Calculations on a (001) film of CdSn4Se5 (about 15 Å thick ({100} on the underlying cubic axes), with S for the outermost Se) with DFT-r2SCAN yield a WF of 4.1 eV.
With DFT-r2SCAN, we obtain for the (10-10) surface of Zn2Al7 (P-31m) (12.7 Å film) a WF of 4.2 eV.